MgGeTeO6 (P4_2nm) by r2SCAN meta-GGA -> computed volume deformation potential a_V of the bandgap -9.88 eV, pressure derivative of the band gap 50.5 meV per GPa, computed change in the minimum direct gap per unit volumetric strain -9.88 eV
TiGeO4 (Cmmm) by r2SCAN meta-GGA -> computed volume deformation potential a_V of the bandgap -1.64 eV, pressure derivative of the band gap 6.9 meV per GPa, computed change in the minimum direct gap per unit volumetric strain -1.64 eV